r²SCAN run on Pt2Al, (100) thin film, about 11 Å thick finished: density of states within about 0.2 eV of the Fermi level = 0.372 states/eV per atom
GGA-PBEsol run on Mg2Ag3In [P-3m1], (10-10) surface plane, 16.2 Å film finished: density of states within about 0.2 eV of the Fermi level = 0.312 states/eV per atom
SCAN+rVV10 run on Ta4Cr, (100) film, about 7 Å thick ({210} on the underlying cubic axes), with V for the outermost Ta finished: density of states within about 0.2 eV of the Fermi level = 1.020 states/eV per atom, spin polarisation near the Fermi level = -11.30 %
HSE06 run on TiVMoCo [F-43m] finished: density of states within about 0.2 eV of the Fermi level = 0.300 states/eV per atom
mBEEF run on Zr5AgIn4 [P4/mmm] finished: density of states within about 0.2 eV of the Fermi level = 0.614 states/eV per atom
HISS run on Sc4Ag2CuAl [R-3m] finished: density of states within about 0.2 eV of the Fermi level = 0.494 states/eV per atom
r²SCAN run on TiMn2Ga3 [Cmmm], (100) surface, 7.6 Å film (remark: doubtful) finished: density of states within about 0.2 eV of the Fermi level = 0.599 states/eV per atom, spin polarisation near the Fermi level = -20.17 %, largest spin moment on one atom = 4.070 μB
GAM run on CuInSn [F-43m], (110) surface plane, 13.4 Å film finished: density of states within about 0.2 eV of the Fermi level = 0.331 states/eV per atom
AM05 run on Ta2Ru3Al [P4/mmm], (101) surface, 5.9 Å film finished: density of states within about 0.2 eV of the Fermi level = 0.789 states/eV per atom
AM05 run on LaTi2Ga4, (100) thin film, about 14 Å thick (on the ordered crystal's own axes), with In for the outermost Ga finished: density of states within about 0.2 eV of the Fermi level = 1.074 states/eV per atom
HSE06 run on MnFe2Ni2 [P4/mmm], (110) surface, 3.5 Å film finished: density of states within about 0.2 eV of the Fermi level = 0.239 states/eV per atom, spin polarisation near the Fermi level = 5.85 %, largest spin moment on one atom = 4.293 μB
GGA-PBEsol run on AuAg [Imma], (001) surface plane, 16.2 Å film finished: density of states within about 0.2 eV of the Fermi level = 0.293 states/eV per atom
HSE06 run on Ru4Pt3 [I4/mmm], (110) surface plane, 3.8 Å film finished: density of states within about 0.2 eV of the Fermi level = 0.910 states/eV per atom
r²SCAN run on MgCeCu2 [P6_3/mmc], (10-10) surface plane, 3.9 Å film finished: density of states within about 0.2 eV of the Fermi level = 3.968 states/eV per atom
r²SCAN+SOC run on HfTiAg2 [P4mm], (110) surface, 7.1 Å film finished: density of states within about 0.2 eV of the Fermi level = 1.011 states/eV per atom
GGA-PBEsol run on MnCo3 [R-3m], (0001) surface plane, 3.9 Å film finished: density of states within about 0.2 eV of the Fermi level = 1.146 states/eV per atom, spin polarisation near the Fermi level = -45.64 %
PBEsol+D3(BJ) run on sodium ozonide (NaO3) [Imm2], (110) surface plane, 13.4 Å film (remark: doubtful: the cells may differ in a second way, such as a distortion that only some of them made, so their differences needn't come from the stated change) finished: density of states within about 0.2 eV of the Fermi level = 0.312 states/eV per atom
GGA-PBEsol run on BaNiCu2 [R-3m], (11-20) surface, 6.2 Å film finished: density of states within about 0.2 eV of the Fermi level = 0.707 states/eV per atom
SG4 run on In2AlF6 [C2/m] finished: density of states within about 0.2 eV of the Fermi level = 0.057 states/eV per atom
GGA-PBEsol run on WMoIrAg, (001) film, about 10 Å thick (on the ordered crystal's own axes) finished: density of states within about 0.2 eV of the Fermi level = 1.016 states/eV per atom
LDA run on Sc2CrC2 [C2/m] finished: density of states within about 0.2 eV of the Fermi level = 0.650 states/eV per atom
r²SCAN run on Ir3Ni, (100) thin film, about 8 Å thick, with Be for the outermost Ir finished: density of states within about 0.2 eV of the Fermi level = 0.777 states/eV per atom
GGA-PBEsol run on Sr7Ca3 [P-1] finished: density of states within about 0.2 eV of the Fermi level = 1.181 states/eV per atom, shear modulus (Hill average) = 6.29 GPa, Young's modulus (Hill average) = 16.36 GPa, Poisson's ratio (Hill average) = 0.300, longitudinal speed of sound in a polycrystal = 2.958 km/s, transverse speed of sound in a polycrystal = 1.580 km/s
GGA-PBEsol run on KFe2Se3 [Cmcm], (110) surface plane, 6.9 Å film finished: density of states within about 0.2 eV of the Fermi level = 0.618 states/eV per atom, spin polarisation near the Fermi level = -43.19 %, largest spin moment on one atom = 0.478 μB